First-principles data

derived from HSE06, and from the study of self-trapping (r²SCAN+rVV10, with the carrier's self-interaction removed), with any spin-orbit correction run on O11P4Sn in C2/m, monoclinic finished: calculated band gap (including any spin-orbit correction) minus the self-trapped hole level depth = 2.86 eV
derived from HSE06, and from the study of self-trapping (r²SCAN, with the carrier's self-interaction removed), with any spin-orbit correction run on CsGe2NaO5 in P21/c, monoclinic finished: calculated band gap (including any spin-orbit correction) minus the self-trapped hole level depth = 2.51 eV
derived from HSE06, and from the study of self-trapping (r²SCAN, with the carrier's self-interaction removed), with any spin-orbit correction run on AgF4Y in Pnma, orthorhombic finished: calculated band gap (including any spin-orbit correction) minus the self-trapped hole level depth = 1.17 eV
derived from HSE06, and from the study of self-trapping (r²SCAN, with the carrier's self-interaction removed), with any spin-orbit correction run on Mg3Zn16AlO(OH)20F19 in P1 finished: calculated band gap (including any spin-orbit correction) minus the self-trapped hole level depth = 1.80 eV